In₅NiPd₄ in P4/mmm, No. 123
functional: PBEsol
bulk modulus: 138 GPa

CdAg₂SiSSe₃ in Cm, No. 8
functional: PBEsol
bulk modulus: 59 GPa

Ni₅Cu₃Ru in Imm2, No. 44
functional: MACE-MPA-0 (machine-learned potential)
bulk modulus: 171 GPa

Hf2ZrC2N in P-3m1
functional: PBEsol
bulk modulus: 253 GPa

Ba4CaAg in P4/mmm
functional: PBEsol
bulk modulus: 14 GPa

Sr4In2Ga in R-3m
functional: PBEsol
bulk modulus: 25 GPa

BiMgSr₂P in Cmc2₁, No. 36
functional: r²SCAN
bulk modulus: 39 GPa

Pt₃Pd₃Cr₂ in Fmmm, No. 69
functional: MACE-MPA-0 (machine-learned potential)
bulk modulus: 202 GPa